Calculated properties

Within r²SCAN, Sb replacing Ge (site 1 of 2) in orthorhombic SnCdGe2O7 (space group Imma) (substituted fraction x = 1/8) is found to have a theoretical largest Eg near the Fermi energy of 1.268 eV and a theoretical energy separation between the highest filled and lowest empty states of 0.000 eV.

A neutral vacancy on the Te sublattice (site 1 of 4) in orthorhombic ordered In0.8Ga0.2Te0.8Se0.2 (space group Imm2) (simulation box of 30 atoms) was studied in r2SCAN+SOC, where its mean density of states in a window of roughly ±0.4 eV centred on EF equals 0.371 states/eV per atom.

N replacing O (site 2 of 3) in orthorhombic ordered Hg0.25Zn0.75O (space group Pmn21) (substituted fraction x = 1/16) was studied in r²SCAN, where its unit-cell edge length a equals 6.699 angstrom, its unit-cell parameter b equals 5.744 angstrom, its c-axis length equals 5.421 angstrom, its average of the 3 shortest interatomic distances from the doping site equals 1.967 angstrom and its change in cell volume per atom equals -0.077 %.

the hexagonal CaSb(10-10) surface (space group P63/mmc) (4.1 Å slab) was studied in LDA (remark: doubtful: the cells may differ in a second way, such as a distortion that only some of them made, so their differences needn't come from the stated change), where its E_surf equals 0.6 J/m².

A sheet of SbGaTe3 (space group P21/m) (2 layers) was studied in HSEsol (remark: doubtful: the cell may not be fully relaxed), where its theoretical Eg equals 0.6 eV.

Cd substituting for In in Ti5In2Bi (space group I4/mmm) (1 in 8) was studied in GGA-PBEsol, where its ΔE_sub equals 0.4 eV.

A neutral Se-on-S antisite (site 5 of 5) in Pb5SnS5Se (space group Pm) (24-atom cell) was studied in r2SCAN+rVV10, where its theoretical energy separation between the highest filled and lowest empty states equals 0.182 eV.

Within r²SCAN, Ba replacing Ac in monoclinic BiAcNa2Se4 (space group P2/m) (substituted fraction x = 1/4) is found to have a ΔE_sub of 2.3 eV.